In2PbI4 [C2/m, No. 12] by MACE-MPA-0 (machine-learned potential) => formation enthalpy -0.68 eV/atom